S4 Se2 Sn2 V1 [Cm, #8] (AFM, alternating (010) planes) was studied in HSE06+D3(BJ), where its maximum local spin moment equals 1.180 Bohr magnetons.
Within PBEsol, As1 In1 O3 [Pnma, #62] is found to have a lowest zone-centre optic mode frequency (negative when imaginary) of 82.39 cm^-1.
Within r2SCAN, Cs1 Mg1 Pb1 Rb1 [Ama2, #40] is found to have a formation energy of -0.24 eV/atom.
Cd1 La2 S4 [Fd-3m, #227] was studied in PBEsol, where its G_Hill equals 17.85 GPa, its Young's modulus (Voigt–Reuss–Hill average) equals 48.67 GPa, its elastic constant C11 equals 79.27 GPa, its elastic constant C12 equals 49.46 GPa and its elastic constant C44 equals 20.13 GPa.